Compound; Symmetry; Case; Theory; Remark; Enthalpy of formation [eV per atom]
orthorhombic Ca-Ag-Ga compound Ca₂AgGa₅; Cmcm; -; DFT-r2SCAN; -; -0.43
Fe2RuNi2Cu; C2; -; PET-OMat-S (machine-learned potential); -; 0.10
ZrHf2Se; Cmcm; -; DFT (LDA); doubtful: it includes the strain energy of another functional's geometry; -0.70
orthorhombic Zr₃TiVN₅ (zirconium titanium vanadium nitride); Imm2; -; DFT-r2SCAN; not the ground state; -1.76
Ta2TiSiC4; P3m1; -; DFT-PBEsol; -; -0.02
orthorhombic Sn₂InPd₂RhY₃; Amm2; -; AM05; doubtful: it includes the strain energy of another functional's geometry; -0.91
wolframite TaInO₄; -; -; r2SCAN+rVV10; doubtful: it includes the strain energy of another functional's geometry; -2.71
HgIn2PbBr4; C2/m; -; DFT-r2SCAN; -; -0.87
MgZr4Cu; P4/mmm; -; DFT-HSE06; doubtful: it includes the strain energy of another functional's geometry; -0.06
orthorhombic ZrCo₃Ni₃Si₆ (zirconium cobalt nickel silicide); Cmm2; -; DFT-PBEsol; -; -0.67
hexagonal Ta-Ni compound TaNi₃; P6₃/mmc; -; r2SCAN+rVV10; -; -0.33
NbMoC2; P-62m; -; DFT-PBEsol; -; -0.21
MoInO4; Cmmm; -; r2SCAN+rVV10; -; -2.01
TaSiTe; P4/nmm; -; MS-PBEl; doubtful: it includes the strain energy of another functional's geometry; -0.33
tetragonal Cs₂AgF₅ (cesium silver fluoride); P4/mmm; -; DFT-r2SCAN; -; -2.17
monoclinic K₃RbTe₂Br₈I₄; Pm; -; DFT-r2SCAN; -; -1.20
cubic CsInBr₃ (cesium indium bromide); Fm3̄m; -; DFT-PBEsol; -; -1.35
monoclinic Cd₂K₂F₂Br₃Cl; Pm; -; SevenNet-0+D3(BJ) (machine-learned potential); -; -1.82
cubic V-Ir compound V₃Ir; Fm3̄m; -; DFT-r2SCAN; -; -0.48
trigonal Ti-Ir-Co compound Ti₃IrCo₂; P3̄m1; -; BEEF-vdW; doubtful: it includes the strain energy of another functional's geometry; -0.55
tetragonal BiYO₂I₂; P4mm; isolated sheet, 1 layer thick; MACE-MPA-0+D3(BJ) (machine-learned potential); -; -2.11
trigonal ordered GaP₀.₅Sb₀.₅; P3m1; -; DFT-HSE06; doubtful: it includes the strain energy of another functional's geometry; -0.29
hexagonal Y₃PtZn₃Si₂ (yttrium platinum zinc silicide); P6̄2m; -; DFT-r2SCAN; -; -0.84
trigonal CsGeBiBr₆; P312; -; DFT-r2SCAN; -; -1.15